crystal; system; functional; remark; result
gallium zinc oxide (amorphous, 5 Ga per 1 Zn); "O atom (neighbours Ga at 1.87 Å (which has 4 O), Ga at 1.88 Å (5 O), Ga at 1.89 Å (4 O); 2.45 Å from the defect) at an O vacancy (charge 0; the missing O was bonded to 2 Ga and 1 Zn; nearest metals Ga at 1.3 Å, Zn at 1.8 Å, Ga at 2.4 Å, Ga at 2.9 Å and Zn at 3.5 Å)"; r2SCAN with a full core hole; "such values missed their lab check; a learned potential made the glass"; "change in oxygen K-edge X-ray absorption onset energy from that of the same atom without the defect -0.35 eV; O K-edge absorption centroid shift relative to the same atom without the defect -0.20 eV"
aqueous ionization of [Hg(C₃H₃O₄)(H₂O)₄]⁺ to [Hg(C₃H₃O₄)(OH)(H₂O)₂] and H⁺ accompanied by H₂O loss; ligand, in any protonation state: malonate; PBE0-D3(BJ)/SMD//B3LYP-D4 with no outer waters and a literature proton hydration energy; "the same calculation in ωB97M-V/SMD missed its lab check; the method's mean absolute error on like measurements is 4.1 log units"; pK_a at 25 °C -1.8